Computed values

## ZnPbSe2, 2D form, in-plane strain: +3%, biaxial
GGA-PBE results
average nearest-neighbor distance ⟨dNN⟩: 2.652 Å
thickness d from the bottommost to the topmost atom: 4.913 Å
shortest Se–X distance (X in the first shell): 2.462 Å
distance from selenium to the furthest atom in its first coordination sphere: 2.842 Å

## PbSi3Ge4 in Amm2, #38, [001]–[010] shear strain: +6.75%
GGA-PBE results
average nearest-neighbor distance ⟨dNN⟩: 2.449 Å
shortest Si–X distance (X in the first shell): 2.377 Å
distance from silicon to the furthest atom in its first coordination sphere: 2.602 Å

## MgPbSSe in Pm, #6, external pressure of 4 GPa
rev-vdW-DF2 results
remark: doubtful
average nearest-neighbor distance ⟨dNN⟩: 2.752 Å
distance from magnesium to the furthest atom in its first coordination sphere: 3.038 Å

## Mo3W2Ta2 in C2/m, #12, -2.4% biaxial strain parallel to (001), zero out-of-plane strain
r²SCAN results
average nearest-neighbor distance ⟨dNN⟩: 2.694 Å
shortest Ta–X distance (X in the first shell): 2.694 Å
distance from tantalum to the furthest atom in its first coordination sphere: 2.780 Å